Experimentally, bulk BN (zincblende, F-43m) has a band gap of 6.36 eV (298 K). The (1 1 0) facet of zincblende BN (10.2 Å slab) was studied in PBE0@PBE, where its calculated bandgap equals 4.7 eV.